DFT results

At the PBEsol level, Fe₃Ni₄Pt [#123] (+1% uniaxial strain along [001]) shows a mean lateral strain ε_lat of -0.396 %. According to PBEsol, MoSi2-type AlAu₂ (-1% uniaxial strain along [001]) has a mean lateral strain ε_lat of 0.462 %. According to r2SCAN, ordered Al₀.₂₅In₀.₅Ga₀.₂₅As [#111] (+1.6% uniaxial strain along [001]) has a mean lateral strain ε_lat of -0.521 %. At the PBEsol level, ordered In₀.₅Sc₀.₅N [#156] (-1% uniaxial strain along [1-100]) shows a mean lateral strain ε_lat of 0.391 %. At the PBE+D3(BJ) level, MoNbS₄ [#160] (+1.6% uniaxial strain along [1-100]) shows a mean lateral strain ε_lat of -0.335 %. At the PBEsol level, Cu6Hg3As4S12 [R3] (-3% uniaxial strain along [0001]) shows a mean lateral strain ε_lat of 0.859 %. According to r2SCAN, 14H-SiC [P3m1] (+1.6% uniaxial strain along [1-100]) has a mean lateral strain ε_lat of -0.205 %. According to PBEsol, Al₂C₂Mo₃Ti [#156] (+1% uniaxial strain along [0001]) has a mean lateral strain ε_lat of -0.274 %.